First-principles data

1. Gd5AsSb4 (space group I4/mmm): GGA-PBEsol magnetic moment 3.5 μB/atom
2. AlInMn (space group P42/mmc, no. 131): GGA-PBEsol (remark: not the ground state) magnetic moment 0.5 μB/atom
3. CoNiPd2 (space group P4/mmm, no. 123): GGA-PBEsol magnetic moment 0.8 μB/atom
4. Ni8PdPt (space group P4/m, no. 83): PBEsol+SOC magnetic moment 0.6 μB/atom
5. VSnS3Te (space group P3m1): r²SCAN+D3(BJ)+SOC magnetic moment 0.2 μB/atom
6. ordered CaMnSn0.75Ge0.25 (space group I4mm, no. 107), with the lattice vectors of Sr4Mn4Sn3Ge: DFT-LDA magnetic moment 1.2 μB/atom
7. Cl6CsMnSc (space group P312, no. 149): TASK magnetic moment 0.6 μB/atom
8. Co2LaY (space group Amm2, no. 38): HSE06 hybrid DFT magnetic moment 0.3 μB/atom
9. Ba2SrMn2O8 (space group R-3m), -0.75% biaxial strain in the (0001) plane: HSE12 magnetic moment 0.3 μB/atom
10. CrIn2N3Y6 (space group C2/m, no. 12): HSE06 hybrid DFT magnetic moment 0.4 μB/atom
11. L12 CrPt3 (space group Pm-3m): LDA+SOC magnetic moment 0.6 μB/atom [lab value: saturation moment per atom = 0.545 μB (Cu3Au type, 0 K, ordered state)]
12. Nd2Ni2GeSi (space group P-6m2): PBEsol+U magnetic moment 1.1 μB/atom
13. WPtNi (space group P4/nmm): GAM magnetic moment 0.3 μB/atom
14. CrF5Rb2 (space group P4/mmm, no. 123), ε_biax = +1.5% in the (001) plane: PBEsol+U magnetic moment 0.0 μB/atom
15. CrSnO2 (space group P63/mmc), +1.5% biaxial strain in the (11-20) plane: TASK magnetic moment 0.7 μB/atom
16. F6MnRb2V (space group Fm-3m, no. 225): DFT-LDA magnetic moment 0.2 μB/atom
17. MoSeTe (space group P-3m1, no. 164), with the lattice vectors of ZrSeTe: rVV10 magnetic moment 0.7 μB/atom
18. SrCaIr2Fe2Ge4 (space group C222): MS-B86bl magnetic moment 0.3 μB/atom
19. Ba2OsBiO6 (space group R-3), at 3 GPa: AM05 (remark: not the ground state) magnetic moment 0.3 μB/atom
20. TlFeB2O6 (space group R-3): mTASK (remark: not the ground state) magnetic moment 0.5 μB/atom
21. Au3Rh2 (space group I4/mmm, no. 139): HSE06 hybrid DFT magnetic moment 0.5 μB/atom
22. CMn3Zn (space group Pm-3m, no. 221): HSE06 hybrid DFT magnetic moment 2.2 μB/atom [lab value: saturation moment per atom = 0.6 μB (perovskite)]
23. FeOZr3 (space group Pm-3m, no. 221), with the lattice vectors of Zr3TiO: AM05+SOC magnetic moment 0.5 μB/atom
24. Mn2ReFeB4 (space group Pm): r2SCAN meta-GGA magnetic moment 0.9 μB/atom